Computed values

According to GGA-PBEsol, the point defect Sn_As in Pb2AsI (R3m, #160) (site fraction 1/7) has an average DOS within approximately ±0.4 eV of the Fermi level of 0.152 states/eV per atom.
At the r²SCAN level, the point defect S_B in AlB2-type niobium diboride (P6/mmm, #191) (site fraction 1/16) shows an a-axis lattice constant of 3.126 Å, a cell parameter along the c axis of 3.409 Å, an average distance from the impurity site to the 3 nearest atoms of 1.969 Å and a relative change in mean atomic volume of 4.197 %.
According to DFT-LDA, the (10-10) facet of In2AlAs3 (P63mc, #186) (3.6 Å slab) (remark: doubtful: it includes the strain energy of another functional's geometry) has a surface formation energy of 0.57 J/m2.
According to vdW-DF3-opt2, a (101) thin film of Ti2Ni (film thickness ~14 Å, {310}-oriented with respect to the parent cubic axes) has an average DOS within approximately ±0.2 eV of the Fermi level of 0.974 states/eV per atom.
At the GGA-PBEsol level, the (10-10) facet of Rb2NaRhCl6 (P-3m1, #164) (6.0 Å slab) shows a surface formation energy of 0.11 J/m2.
At the r2SCAN+rVV10 level, the (11-20) surface of SrVZnF6 (P312) (10.8 Å film) shows an E_vac − E_CBM of 2.64 eV.
At the HSE level, the (100) facet of HfCoSi (P4/nmm, #129) (5.5 Å slab) shows a work function φ of 4.05 eV.
At the GGA-PBEsol level, SrPt4Ga2Al (R-3m) shows an average DOS within approximately ±0.4 eV of the Fermi level of 0.370 states/eV per atom.